DFT results

cubic BAs (F-43m), Sr on B's site, with the pure elements as reservoirs by hybrid DFT (HSE06) (remark: not checked against measurements) => formation energy ΔEf with the Fermi level at the center of the bandgap 6.06 eV, favoured charge state with the Fermi energy at the middle of the band gap 0.00 e, energy of formation for net charge 0 with the electron chemical potential at the VBM 6.06 eV, energy of formation for net charge -1 with the electron chemical potential at the VBM 6.98 eV
ordered GeSe0.75S0.25 (#2), Sr_Ge, an ordered alloy, on the 2i site with 1 S + 2 Se neighbours at a mean 2.53 Å, with the pure elements as reservoirs by r²SCAN+rVV10 with HSE06 band edges (remark: not converged with the cell's size; not checked against measurements) => formation energy ΔEf with the Fermi level at the center of the bandgap -3.88 eV, favoured charge state with the Fermi energy at the middle of the band gap 0.00 e
InAl3P4 (P-43m), Cr on In's site, an ordered alloy, with the pure elements as reservoirs by hybrid DFT (HSE06) (remark: a hybrid suits this metal reservoir poorly; not checked against measurements) => formation energy ΔEf with the Fermi level at the center of the bandgap 1.09 eV, favoured charge state with the Fermi energy at the middle of the band gap 0.00 e, energy of formation for net charge +1 with the electron chemical potential at the VBM 0.64 eV, energy of formation for net charge 0 with the electron chemical potential at the VBM 1.09 eV, energy of formation for net charge -1 with the electron chemical potential at the VBM 2.33 eV, energy of formation for net charge -2 with the electron chemical potential at the VBM 4.62 eV
zirconium silicate (ZrSiO4) (#141), B_Si, with the pure elements as reservoirs by r²SCAN with HSE06 band edges (remark: not checked against measurements) => formation energy ΔEf with the Fermi level at the center of the bandgap 2.38 eV, favoured charge state with the Fermi energy at the middle of the band gap -1 e
ordered Mg0.75Cd0.25Te (#215), Sn_Te, an ordered alloy, in the growth that favours it most, with chemical potentials relative to the elements of 0 eV for Sn and -1.03 eV for Te by r²SCAN+rVV10 with HSE06 band edges (remark: not checked against measurements) => formation energy ΔEf with the Fermi level at the center of the bandgap 2.60 eV
zinc-blende cadmium telluride, Cu_i, with the pure elements as reservoirs by hybrid DFT (HSE06) (remark: a lower state may be missing; not checked against measurements) => formation energy ΔEf with the Fermi level at the center of the bandgap 0.68 eV, favoured charge state with the Fermi energy at the middle of the band gap 1 e, energy of formation for net charge +1 with the electron chemical potential at the VBM -0.11 eV
ordered Ga0.875Al0.125As (#216), Ge_Al, an ordered alloy, with the pure elements as reservoirs by r²SCAN with HSE06 band edges (remark: not checked against measurements) => formation energy ΔEf with the Fermi level at the center of the bandgap 1.46 eV, favoured charge state with the Fermi energy at the middle of the band gap 1 e
ordered Mg0.5Zn0.5Se (#115), P_Zn, an ordered alloy, with the pure elements as reservoirs by hybrid DFT (HSE06) (remark: not checked against measurements) => formation energy ΔEf with the Fermi level at the center of the bandgap 3.70 eV, favoured charge state with the Fermi energy at the middle of the band gap 1 e, energy of formation for net charge +3 with the electron chemical potential at the VBM 1.17 eV, energy of formation for net charge +2 with the electron chemical potential at the VBM 1.62 eV, energy of formation for net charge +1 with the electron chemical potential at the VBM 2.23 eV, energy of formation for net charge 0 with the electron chemical potential at the VBM 3.98 eV
alpha-Ge, Ce on Ge's site, with the pure elements as reservoirs by r²SCAN with HSE06 band edges (remark: an unsure finite-size correction; not converged with the cell's size; not checked against measurements) => formation energy ΔEf with the Fermi level at the center of the bandgap 1.41 eV, favoured charge state with the Fermi energy at the middle of the band gap -1 e
bixbyite Dy2O3, Ni on Dy's site, on the 8a site with 6 O neighbours at a mean 2.28 Å, with the pure elements as reservoirs by hybrid DFT (HSE06) (remark: a hybrid suits this metal reservoir poorly; the guest's 4f shell is frozen; not checked against measurements) => formation energy ΔEf with the Fermi level at the center of the bandgap 6.67 eV, favoured charge state with the Fermi energy at the middle of the band gap -1 e, energy of formation for net charge +1 with the electron chemical potential at the VBM 6.82 eV, energy of formation for net charge 0 with the electron chemical potential at the VBM 7.97 eV, energy of formation for net charge -1 with the electron chemical potential at the VBM 9.40 eV, energy of formation for net charge -2 with the electron chemical potential at the VBM 14.44 eV
ordered AlSb0.125As0.875 (#216), Ni_i, an ordered alloy, with the pure elements as reservoirs by rev-vdW-DF2 with HSE06 band edges (remark: a lower state may be missing; not checked against measurements) => formation energy ΔEf with the Fermi level at the center of the bandgap 1.15 eV, favoured charge state with the Fermi energy at the middle of the band gap 0.00 e
Al7BN8 (Cm), Ba on B's site, an ordered alloy, with the pure elements as reservoirs by r²SCAN with HSE06 band edges (remark: not converged with the cell's size; not checked against measurements) => formation energy ΔEf with the Fermi level at the center of the bandgap 1.95 eV, favoured charge state with the Fermi energy at the middle of the band gap -1 e
Ga3AlP4 (P-43m), Bi on P's site, an ordered alloy, with the pure elements as reservoirs by rev-vdW-DF2 with HSE06 band edges (remark: not checked against measurements) => formation energy ΔEf with the Fermi level at the center of the bandgap 1.96 eV, favoured charge state with the Fermi energy at the middle of the band gap 0.00 e
1T-hafnium disulfide (#164), Ar_i, with the pure elements as reservoirs by hybrid DFT (HSE06) (remark: a lower state may be missing; not checked against measurements) => formation energy ΔEf with the Fermi level at the center of the bandgap 3.25 eV, favoured charge state with the Fermi energy at the middle of the band gap 0.00 e, energy of formation for net charge 0 with the electron chemical potential at the VBM 3.25 eV
rhombohedral bismuth telluride (#166), Ta_i, with the pure elements as reservoirs by r²SCAN+rVV10 with HSE06 band edges (remark: a lower state may be missing; not checked against measurements) => formation energy ΔEf with the Fermi level at the center of the bandgap 1.49 eV, favoured charge state with the Fermi energy at the middle of the band gap 3 e
YAG garnet, Bi_Y, with the pure elements as reservoirs by hybrid DFT (HSE06) (remark: a hybrid suits this metal reservoir poorly; not checked against measurements) => formation energy ΔEf with the Fermi level at the center of the bandgap 7.25 eV, favoured charge state with the Fermi energy at the middle of the band gap 0.00 e, energy of formation for net charge +2 with the electron chemical potential at the VBM 4.75 eV, energy of formation for net charge +1 with the electron chemical potential at the VBM 5.85 eV, energy of formation for net charge 0 with the electron chemical potential at the VBM 7.25 eV
luzonite Ga3AlAs4 (P-43m), Re on Ga's site, an ordered alloy, with the pure elements as reservoirs by hybrid DFT (HSE06) (remark: a hybrid suits this metal reservoir poorly; not checked against measurements) => formation energy ΔEf with the Fermi level at the center of the bandgap 3.29 eV, favoured charge state with the Fermi energy at the middle of the band gap 0.00 e, energy of formation for net charge +1 with the electron chemical potential at the VBM 2.86 eV, energy of formation for net charge 0 with the electron chemical potential at the VBM 3.29 eV, energy of formation for net charge -1 with the electron chemical potential at the VBM 4.95 eV
orthorhombic strontium bismuth tantalate (#36), P_O, on the 8b site with 1 Ta neighbours at a mean 1.89 Å, with the pure elements as reservoirs by hybrid DFT (HSE06) (remark: an unsure finite-size correction; not checked against measurements) => formation energy ΔEf with the Fermi level at the center of the bandgap -4.75 eV, favoured charge state with the Fermi energy at the middle of the band gap 7 e, energy of formation for net charge +7 with the electron chemical potential at the VBM -17.90 eV
arsenic triselenide (As2Se3) (#12), Er_As, on the 4i site with 6 Se neighbours at a mean 2.68 Å, with the pure elements as reservoirs by rev-vdW-DF2 with HSE06 band edges (remark: the guest's 4f shell is frozen; not checked against measurements) => formation energy ΔEf with the Fermi level at the center of the bandgap -4.00 eV, favoured charge state with the Fermi energy at the middle of the band gap 0.00 e
rutile MgF2 (P42/mnm), Er on Mg's site, with the pure elements as reservoirs by r²SCAN with HSE06 band edges (remark: the guest's 4f shell is frozen; not checked against measurements) => formation energy ΔEf with the Fermi level at the center of the bandgap -1.66 eV, favoured charge state with the Fermi energy at the middle of the band gap 1 e
B3 aluminum antimonide, Pt_i, with the pure elements as reservoirs by r²SCAN+rVV10 with HSE06 band edges (remark: a lower state may be missing; not checked against measurements) => formation energy ΔEf with the Fermi level at the center of the bandgap 0.60 eV, favoured charge state with the Fermi energy at the middle of the band gap 0.00 e
cubic gallium antimonide, K_i, with the pure elements as reservoirs by hybrid DFT (HSE06) (remark: an unsure finite-size correction; a lower state may be missing; not checked against measurements) => formation energy ΔEf with the Fermi level at the center of the bandgap 1.58 eV, favoured charge state with the Fermi energy at the middle of the band gap 1 e, energy of formation for net charge +1 with the electron chemical potential at the VBM 1.14 eV
2H-MoTe2 (P63/mmc), B on Mo's site, with the pure elements as reservoirs by r²SCAN+rVV10 with HSE06 band edges (remark: not checked against measurements) => formation energy ΔEf with the Fermi level at the center of the bandgap 4.02 eV, favoured charge state with the Fermi energy at the middle of the band gap 0.00 e
galena (lead sulfide) (#225), P_i, with the pure elements as reservoirs by hybrid DFT (HSE06) (remark: a lower state may be missing; not checked against measurements) => formation energy ΔEf with the Fermi level at the center of the bandgap 2.49 eV, favoured charge state with the Fermi energy at the middle of the band gap 3 e, energy of formation for net charge +3 with the electron chemical potential at the VBM 1.29 eV, energy of formation for net charge -1 with the electron chemical potential at the VBM 3.04 eV
BiSbTe3 (P2/m), As on Te's site, an ordered alloy, on the 2n site with 1 Sb + 2 Bi neighbours at a mean 3.04 Å, with the pure elements as reservoirs by hybrid DFT (HSE06) (remark: an unsure finite-size correction; not checked against measurements) => formation energy ΔEf with the Fermi level at the center of the bandgap 0.57 eV, favoured charge state with the Fermi energy at the middle of the band gap -1 e, energy of formation for net charge -1 with the electron chemical potential at the VBM 0.89 eV
ordered Ga0.25Al0.75P (#215), Pt_Ga, an ordered alloy, with the pure elements as reservoirs by hybrid DFT (HSE06) (remark: a hybrid suits this metal reservoir poorly; not checked against measurements) => formation energy ΔEf with the Fermi level at the center of the bandgap 2.07 eV, favoured charge state with the Fermi energy at the middle of the band gap 0.00 e, energy of formation for net charge +1 with the electron chemical potential at the VBM 1.48 eV, energy of formation for net charge 0 with the electron chemical potential at the VBM 2.07 eV, energy of formation for net charge -1 with the electron chemical potential at the VBM 3.35 eV, energy of formation for net charge -2 with the electron chemical potential at the VBM 5.20 eV